Computed values

Task: estimate the DFT (r2SCAN) result for lateral W transport along the coincidence interface of the (111) face of Ir with the Si-terminated (111) face of 3C-SiC (matched at 4:3 surface cells, rotated by 30°, SiC strained by 1.9% and 1.9%) (remark: this method missed its lab check; an idealized interface).
Answer: W_Ir–V_Ir pair migration barrier along [1̄01] 3.14 eV and W_Ir–V_Ir pair migration barrier along [12̄1] 3.14 eV